Calculated properties

1. BeHg$_3$S$_4$ (space group I-42m), (1 0 0) slab, 8.4 Å film: PBEsol ionization potential 6.20 eV
2. SrScCuTe$_3$ (space group P2$_1$/m), (0 1 0) slab, 6.3 Å film: PBEsol ionization potential 4.25 eV
3. ordered CdSe$_{0.6}$Te$_{0.4}$ (space group R3m), (0 1 0) slab, 6.6 Å film: SOGGA ionization potential 5.42 eV
4. Ca$_2$NH (dicalcium nitride hydride) (space group R-3m), (11-20) slab, 10.6 Å film: r²SCAN ionization potential 2.94 eV
5. VPO$_5$ (oxovanadium(V) phosphate), sheet: HSE06 ionization potential 8.79 eV
6. IrAsTe (space group Pca2$_1$), (0 1 0) slab, 6.2 Å film: r²SCAN ionization potential 5.28 eV
7. ordered Hf$_{0.6}$Zr$_{0.4}$Se$_2$, tin on the zirconium site in a sheet, 1 in 4: mBEEF ionization potential 6.27 eV
8. Ca2V2O7 (space group C2/m), (110) surface, 5.6 Å film: PBEsol+U ionization potential 6.40 eV
9. Sn$_2$Ge$_2$S$_3$Se$_5$ (space group Pm), sheet, 1 layer: rVV10 (remark: doubtful) ionization potential 6.19 eV
10. ordered Cd$_{0.8}$Zn$_{0.2}$S (space group R3m), (11-20) slab, 6.1 Å film: LDA ionization potential 6.11 eV
11. Cd4ZnS4Te (space group R3m), (11-20) surface, 6.2 Å film: PBEsol ionization potential 5.69 eV
12. In$_2$Al$_2$NP$_3$ (space group P3m1), (11-20) slab, 9.6 Å film: HSE06 ionization potential 5.67 eV
13. Bi$_2$Sb$_2$Te$_3$ (space group R-3m), (11-20) slab, 8.7 Å film: LDA ionization potential 4.62 eV
14. Fe2P2O7 (space group C2/m), (010) surface, 11.9 Å film: optPBE-vdW (remark: doubtful: the cells may differ in a second way, such as a distortion that only some of them made, so their differences needn't come from the stated change) ionization potential 4.60 eV
15. TaWReS$_6$ (space group Cm), sheet, 3 layers: r²SCAN (remark: doubtful) ionization potential 5.30 eV
16. CaCuBi (space group F-43m), (1 1 0) slab, 7.0 Å film: HSE06 ionization potential 4.07 eV
17. K$_2$TeBr$_4$I$_2$ (space group C2/m), (0 0 1) slab, 19.3 Å film: HISS ionization potential 6.61 eV
18. elpasolite K$_2$NaCrF$_6$, (1 1 0) slab, 5.8 Å film: LDA ionization potential 4.39 eV
19. CsNa2F3 (space group Immm), (010) surface, 6.9 Å film: WC ionization potential 5.84 eV
20. CdHg$_2$ZnS$_4$ (space group I-42m), (1 0 0) slab, 14.3 Å film: PBEsol ionization potential 6.28 eV
21. RbBiF$_6$ (rubidium hexafluorobismuthate) (space group R-3), (11-20) slab, 3.9 Å film: PBEsol ionization potential 9.58 eV
22. ordered Sn$_{0.5}$Ge$_{0.25}$Si$_{0.25}$ (space group P2$_1$/m), (0 1 0) slab, 8.6 Å film, hydrogen-capped: WC ionization potential 4.44 eV
23. Li$_2$BaCaP$_2$ (space group P-3m1), (11-20) slab, 4.4 Å film: SCAN+rVV10 ionization potential 3.14 eV
24. CsRbSb2S4 (space group C2), (100) surface, 7.9 Å film: vdW-DF-C09 ionization potential 3.79 eV
25. Zr4S7Se (space group Cm), sheet, 1 layer: rVV10 ionization potential 6.43 eV
26. ZnWO$_4$ (zinc tungsten oxide) (space group P2$_1$/c), (0 1 0) slab, 7.0 Å film: r2SCAN+SOC ionization potential 7.60 eV
27. TaOI$_2$ (space group C2/m), sheet, 1 layer: LDA ionization potential 5.20 eV
28. CsNa$_2$H$_2$F (space group Immm), (0 1 0) slab, 9.2 Å film: HSE06 ionization potential 4.54 eV
29. Sr$_3$SeTe$_2$ (space group Immm), (0 0 1) slab, 13.8 Å film: AM05 ionization potential 4.07 eV
30. BaCaAsF, (101) film, about 8 Å thick (on the ordered crystal's own axes), with Zn for the outermost Ca: PBEsol ionization potential 4.13 eV
31. Cs$_4$RuO$_4$ (space group I4/m), (0 0 1) slab, 11.8 Å film: r2SCAN+D3(BJ)-ATM (remark: not the ground state) ionization potential 2.20 eV
32. ScInSb$_6$Se$_8$Te$_4$, sheet: revTPSS (remark: doubtful) ionization potential 5.64 eV